Simulation summary

Mo(CO)_ads → Mo_ads + CO_ads on molybdenum (111) was studied in RPBE//rev-vdW-DF2 (remark: this method puts whole depositions too far uphill), where its ΔEr (each adsorbed species calculated separately) equals -0.24 eV.

Within rev-vdW-DF2 on r²SCAN+rVV10 geometries, the reaction Si-C + H2 → Si-H + H-C of one molecule with one Si-C bond in hydrogenated amorphous SiC with 42 atomic percent hydrogen (simulated as Si40C44H60) (at one typical 1.89 Å bond of the attacked SiC4 unit, leaving-group C attached to 2 H and 2 Si, its other bonds at 105°, 107° and 115° to this one) (remark: not checked against measurements; the glass is a bond-switching model) is found to have a relative energy ΔE of the reactant complex (free gas + empty glass = 0) of -0.03 eV.

Within r²SCAN+rVV10, a vacuum-separated HfO2 (001) slab containing 6 cation planes and constructed from the tetragonal structure (space group P42/nmc) (O exchanged for NH on both surfaces at 1 per 25 Å² each, indexed to lattice parameters 3.6, 3.6 and 5.2 Å) (remark: not checked against measurements; it may have no barrier to the lower form; only metastable) is found to have a mean metal–ligand bond distance ⟨d⟩ in metal layer 1 numbered from the surface and averaged over the two faces of 2.068 Å, a mean metal–ligand bond distance ⟨d⟩ in metal layer 2 numbered from the surface and averaged over the two faces of 2.115 Å and a mean metal–ligand bond distance ⟨d⟩ in metal layer 3 numbered from the surface and averaged over the two faces of 2.128 Å.

a pair of neutral Cu and Pt atoms in vacuum (most stable electronic state found, E = 0 for the dissociated atoms) was studied in scalar-relativistic r²SCAN (remark: not checked against measurements), where its energy relative to the separated atoms at R = 0.35 Å equals 7920.6 eV, its energy relative to the separated atoms at R = 0.4 Å equals 5374.4 eV, its energy relative to the separated atoms at R = 0.45 Å equals 3777.6 eV, its energy relative to the separated atoms at R = 0.5 Å equals 2717.5 eV, its energy relative to the separated atoms at R = 0.6 Å equals 1432.4 eV and its energy relative to the separated atoms at R = 0.7 Å equals 778.4 eV.

Within r²SCAN+rVV10, the reaction Si-N + H2O → Si-OH + H-N of one molecule with one Si-N bond in hydrogenated amorphous silicon carbonitride (SiCN:H) with 39% H (modelled as Si36N22C28H54) (at one 1.72 Å bond picked as typical, with the attacked Si bonded to 3 N and 1 C, and the leaving N to 1 H and 2 Si at angles of 118° and 128° to the bond) (remark: this method missed its lab check on reaction energies; the glass is a bond-switching model) is found to have an energy of reaction from the separated gas molecule and glass, negative when energetically favored of 0.42 eV.

The reaction C5H9O2* + H2O → tBuCOOH + OH* at a full inhibitor layer of pivalic acid (bound by tBuCOOH + OH* → C5H9O2* + H2O; 2.8 per nm²) on amorphous SiO2 with 4.1 OH per 100 Å² of surface (A = 1.45 nm² per cell) was studied in r²SCAN+rVV10 (remark: one patch of a glass that a learned potential made; the slab has a lower form), where its QTAIM charge of the reacting Si atom at the transition state equals 3.34 e and its QTAIM charge of the reacting H atom at the transition state equals 0.66 e.

Within a collision-limit estimate on ωB97M(2)//PBE0-D3(BJ), the gas-phase reaction LaCp2(OEt) → LaCp2 + OEt (remark: not checked against measurements) is found to have a maximum possible log10 k∞ at 200 °C, k∞ in s⁻¹ of -33.8, a maximum possible log10 k∞ at 300 °C, k∞ in s⁻¹ of -24.7 and a maximum possible log10 k∞ at 400 °C, k∞ in s⁻¹ of -18.3.

Within HSE, interstitial P in tetragonal PbTiO3 (P4mm) (with the pure elements as reservoirs) (remark: a lower state may be missing; not checked against measurements) is found to have a defect formation energy E^f for a mid-gap Fermi level of 1.18 eV, a ground-state defect charge for EF − EV = Eg/2 of 3 e, a formation energy E_f of the defect with charge +3 for a Fermi level at the top of the valence band of -3.54 eV and a formation energy E_f of the defect with charge -1 for a Fermi level at the top of the valence band of 6.36 eV.